Calculated properties

Within r2SCAN molecular dynamics, the recoil ejection of Hf from the surface of monoclinic HfO2(-111), initially bare, with O replaced by 2 Cl at 0.8 per nm² (Hf launched straight out along the surface normal, 5×Hf-O + 2×Hf-Cl bonds, 1.77 Å under the highest atom, A = 1.31 nm², T = 0 K) (remark: not checked against measurements; may be off, as the trajectory didn't conserve energy well; it passes close to another atom) is found to have an ejection threshold energy, Hf leaving as HfCl2O of 24.9 eV.

The recoil ejection of F from the surface of initially bare cubic TaN(100), then modified (N replaced by 3 F: 1.3 per nm²) (kick along the outward normal to the F atom, which has 1 F-Ta bond to the surface and is outermost, 0.77 nm² cell at 0 K) was studied in r2SCAN molecular dynamics (remark: not checked against measurements; the fragment may still share charge with the slab where its flight was stopped), where its threshold energy for recoil ejection equals 6.10 eV and its Eth(recoil)/E_removal(frozen atoms) equals 1.00.

The recoil ejection of SiCl from the surface of (100)-oriented Si0.5Ge0.5 (2×1 surface reconstruction, termination of 1 Cl/dimer atom) (outward-normal kick to the whole SiCl group, 2 Si-Si and 1 Si-Ge bonds to the surface, Si 2.10 Å below the highest atom, 1.22 nm² cell, 0 K) was studied in r2SCAN molecular dynamics (remark: not checked against measurements; the threshold for a recoil of one of its atoms alone could be quite different), where its threshold energy for recoil ejection equals 8.49 eV and its Eth(recoil)/E_removal(frozen atoms) equals 1.41.

Within r2SCAN molecular dynamics, the recoil ejection of F from the surface of reconstructed a-Al2O3 surface with OH, further modified with 0.9 HF per nm² (primary knock-on atom F, 0.72 Å deeper than the outermost atom, 1 F–Al bond to the slab, directed along the normal toward vacuum, 1.11 nm² cell, 0 K) (remark: not checked against measurements; the fragment may still share charge with the slab where its flight was stopped; a learned potential made the glass) is found to have a threshold energy for recoil ejection of 8.54 eV and an Eth(recoil)/E_removal(frozen atoms) of 1.19.

Within r2SCAN molecular dynamics, the recoil ejection of Cl from the surface of chlorinated rutile TiO2(110), with 2.6 terminal Cl and 2.6 bridging Cl per nm² (1.15 nm² slab at 0 K, outermost Cl launched along the outward normal, 1 bond to substrate Ti) (remark: not checked against measurements) is found to have a threshold energy for recoil ejection of 4.54 eV and an Eth(recoil)/E_removal(frozen atoms) of 1.10.

Within r2SCAN molecular dynamics, the recoil ejection of TiH from the surface of initially bare TiN(100), then modified (added H: 5.6 per nm²) (kick along the outward normal to the group TiH as a whole, which has 4 Ti-N and 1 Ti-H bonds to the surface and whose Ti lies 2.19 Å below the highest atom, 0.71 nm² cell at 0 K) (remark: not checked against measurements; it passes close to another atom) is found to have a threshold energy for recoil ejection of 8.41 eV and an Eth(recoil)/E_removal(frozen atoms) of 1.08.

Within r2SCAN molecular dynamics, the recoil ejection of B from the surface of free monolayer of h-BN (primary knock-on atom B in the topmost position, 3 B–N bonds to the slab, directed along the normal toward vacuum, 4.06 nm² cell, 0 K) is found to have a threshold energy for recoil ejection of 19.7 eV and an Eth(recoil)/E_removal(frozen atoms) of 1.17.

Within r2SCAN molecular dynamics, the recoil ejection of InF from the surface of initially clean a-InGaZnO4 carrying 7.7 HF per square nanometre (collective outward-normal kick to InF, 3 In-O and 2 In-F surface bonds, In 1.80 Å below the highest atom, 1.16 nm² cell, 0 K) (remark: not checked against measurements; may be off, as the trajectory didn't conserve energy well; a learned potential made the glass; the threshold for a recoil of one of its atoms alone could be quite different) is found to have an ejection threshold energy, In leaving as InF2(OH) of 8.14 eV.

The recoil ejection of SiF3 from the surface of reconstructed a-SiO2 surface with OH, further modified with 5.5 HF per nm² (entire SiF3 fragment knocked perpendicularly away from the surface, initially held by 2 Si–O bonds with its Si atom 1.77 Å lower than the highest atom, lateral cell area 1.45 nm², 0 K) was studied in r2SCAN molecular dynamics (remark: not checked against measurements; it probably comes clear as an ion, and the cost of making it neutral is counted; a learned potential made the glass; the threshold for a recoil of one of its atoms alone could be quite different), where its threshold energy for recoil ejection equals 23.1 eV and its Eth(recoil)/E_removal(frozen atoms) equals 2.30.

The recoil ejection of Cl from the surface of clean Al(110) + 2.2 Cl/nm² (0.90 nm² slab at 0 K, outermost Cl launched along the outward normal, 1 bond to substrate Al) was studied in r2SCAN molecular dynamics (remark: this method missed its lab check on differences between elements' cohesive energies), where its threshold energy for recoil ejection equals 5.01 eV and its Eth(recoil)/E_removal(frozen atoms) equals 1.32.

Within r2SCAN molecular dynamics, the recoil ejection of H from the surface of GaAs(110) with a single OH on each outermost Ga and a single H on each outermost As (1.35 nm² slab at 0 K, outermost H launched along the outward normal, 1 bond to substrate O) (remark: not checked against measurements; a weaker kick sends it skimming sideways, and might free it in the end) is found to have a threshold energy for recoil ejection of 6.03 eV and an Eth(recoil)/E_removal(frozen atoms) of 1.18.

Within r2SCAN molecular dynamics, the recoil ejection of F from the surface of HF-modified H-Si(110) (originally one H on each top Si, 1.6 HF/nm² added) (1.25 nm² slab at 0 K, outermost F launched along the outward normal, 1 bond to substrate Si) (remark: this method missed its lab check on differences between elements' cohesive energies; may be off, as the trajectory didn't conserve energy well) is found to have an ejection threshold energy, F leaving as F2(SiH) of 5.13 eV.